Al5GaN5P [P3m1, #156]
functional: DFT-r2SCAN
electronic density of states near the Fermi level (within about 0.4 eV): 0.072 states/eV per atom

trigonal Te [P3_221, #154]
functional: mBJ
calculated maximum gap around the Fermi energy: 0.223 eV
calculated HOMO-LUMO gap: 0.223 eV
experiment: band gap = 0.33 eV (298 K)

ordered ZnSe0.75S0.25 [P-43m, #215]
functional: DFT-PBE
formation energy per atom: -0.72 eV atom⁻¹

ordered Zr0.5Ti0.5Li [Imma, #74]
functional: PET-OMat-S (machine-learned potential)
bulk elastic modulus: 30 GPa

ordered In0.375Ga0.625Sb [Pm, #6], neutral Ga-site vacancy (site 3 of 5), 32-atom cell
functional: DFT-r2SCAN
calculated HOMO-LUMO gap: 0.000 eV

In, (001)-oriented film, about 11 Å thick, with Sn for the outermost In
functional: DFT-PBEsol
electron work function: 4.14 eV

ordered Mg0.5Zn0.5O (10-10) surface [R-3m, #166], 5.3 Å film
functional: DFT-PBEsol
E_vac − E_VBM: 4.93 eV

InAlPSb [P3m1]
functional: DFT-PBEsol
lattice parameter along the a axis: 4.248 Å
lattice constant c: 6.967 Å